Simulation summary

## β-ZrF4(100) plus one ZrF4 formula unit, reaction Zr(CH3COO)4* → Zr(CH3COO)4(g) at the added Zr atom (originally bonded to 6 F), A = 1.54 nm² per surface cell
RPBE//r2SCAN+rVV10 results
remark: not checked against measurements; a state may be metastable
desorption energy (E_des) of the etch product: -0.18 eV

## clean (111)-oriented CoSi2 surface terminating in a silicon–cobalt–silicon triple layer, etch step CF4(g) → CF3 (on 1 Co) + F (on 1 Si) (CF4 breaking its C-F bond), A = 1.10 nm² per surface cell
RPBE//r2SCAN+rVV10 results
remark: not checked against measurements
initial-state adsorption energy E_ads (negative values indicate binding): 0.08 eV
energy change from the separated reactants to the product: -0.31 eV
energy of reaction ΔEr for the same dissociation to the most energetically favorable product found (referenced to separated reactants, bonding not necessarily as written): -0.61 eV

## single gold atom on the (110) face of silver
r2SCAN+rVV10 results
energy change upon incorporation by exchange with a surface atom: -0.058 eV

## amorphous gallium zinc oxide with an atomic Ga:Zn ratio of 1:5, O atom (bonded to 1 Ga and 2 Zn; 2.64 Å from the defect) at an O vacancy with one H 2.3 Å away (charge -1; as H on metal; the missing O was bonded to 2 Ga and 1 Zn; the metals nearest to the vacant site are Ga at 1.6 Å, Ga at 1.8 Å, Zn at 2.5 Å, Zn at 2.9 Å and Zn at 3.3 Å)
LAK on r2SCAN geometries results
remark: such values missed their lab check; a learned potential made the glass; metals trap two of the electrons, and in HSE06 such forms are almost never as stable as charge +1
¹⁷O quadrupole coupling C_Q (eQV_zz/h): 4.62 MHz

## gaseous Sn(allyl), name: (allyl)tin
G0W0@ωB97X-D3(BJ)//ωB97X-D3(BJ) results
remark: not checked against measurements
BE of occupied level 13 (levels counted from the highest, degeneracies grouped): 25.5 eV

## pristine TiN(100), Si atom (bonded to C and 3 Cl, and to N of the surface) of intact adsorbed SiMeCl3, adsorbed at a surface density of 0.86 × 10¹⁴ per cm²
PBEsol ΔSCF on r2SCAN+rVV10 geometries results
remark: its lab check passed, but had no case like this; at best metastable, as a reacted form is lower
Si 2p3/2 core-level binding energy (CLBE, Fermi-level reference, aligned to one measured peak): 102.24 eV

## Ga7AlAs8 (F-43m), Sb replacing Al, ordered phase of the alloy
r²SCAN results
net atomic charge of Sb from Bader analysis, defect charge state +2: 0.58 e
net atomic charge of Sb from Bader analysis, defect charge state +1: 0.58 e
net atomic charge of Sb from Bader analysis, defect charge state 0: 0.58 e

## reaction HfCpCl3* + SiCl3* → HfCpCl2* + SiCl4* on Si-terminated HfSi(210) (axes b < c < a)
harmonic transition-state theory on rev-vdW-DF2 results
remark: this method missed its lab check on barriers; a lower minimum than the products' lies just after the saddle
log10(k_rev/s⁻¹) at 300 °C, per site at unit coverages: 13.1

## titanium disilicide (Fddd), Ir diffusion by exchange with a vacancy, on the Ti sublattice, in a pair with one Ti vacancy, cell setting with a < b < c
PBEsol on r2SCAN geometries results
remark: not checked against measurements; an upper bound; activation energies built on it missed their lab check
migration energy along [1-10]: 4.26 eV
upper bound on the migration barrier for three-dimensional diffusion: 4.39 eV
peak energy of the highest impurity–vacancy exchange step, measured from the most strongly bound impurity–vacancy pair: 4.26 eV

## boundary diffusion of S along the Σ5 (001) TGB in face-centered cubic Ir
r²SCAN results
remark: this method missed its lab check
Arrhenius activation energy for diffusion along [310], including any point-defect formation term: 2.20 eV
Arrhenius activation energy for diffusion along [-130], including any point-defect formation term: 2.20 eV

## OH,H-passivated GaAs(110) (1 OH per outermost Ga, 1 H per outermost As), recoil ejection of H from the surface, topmost H, bonded to 1 surface O atom, initial velocity along the outward normal, 1.35 nm² supercell, T = 0 K
r²SCAN results
remark: on a coarse k-mesh that may miss the band edges
calculated energy gap of the slab prior to the recoil event: 2.63 eV

## *Ta(CH3O)(NH2) + *H → *Ta(NH2) + *CH3OH step over N-terminated ε-phase TaN(10-11)
harmonic transition-state theory on RPBE//rev-vdW-DF2 results
remark: the saddle is only one stage's, and another may be higher; DFT didn't follow the whole path
lg(kf/s⁻¹) at 200 °C, site-normalised, unit coverages: -20.0
lg(kf/s⁻¹) at 300 °C, site-normalised, unit coverages: -14.2
lg(kf/s⁻¹) at 400 °C, site-normalised, unit coverages: -10.1
log10(k_rev/s⁻¹) at 300 °C, per site at unit coverages: 5.9